Al on Ge's site in Ca3Ge4 in P63/m (site 6h at 0.37 0.06 0.25) was studied in r2SCAN with HSE06 band edges, where its number of unpaired electrons in the 0 charge state equals 1 and its number of unpaired electrons in the -1 charge state equals 0.00. Within HSE06, the (3-10) triclinic Sr6YMn(BO3)6 surface in No. 2 (terminated by 2 O over O, from the bulk band edges) is found to have a VBM depth below vacuum of 5.95 eV. Neutral v_Sn in 1T-tin diselenide in No. 164 (at the Sn-rich extreme) was studied in r2SCAN+rVV10 (remark: ends as Se on Sn's site beside a vacancy of Se), where its formation enthalpy equals 3.04 eV. A random solid solution of Ir0.75Ru0.25O2 in No. 136 was studied in r2SCAN, where its average sphere-integrated spin moment magnitude per Ir atom equals 0.08 μ_B and its average sphere-integrated spin moment magnitude per Ru atom equals 0.46 μ_B.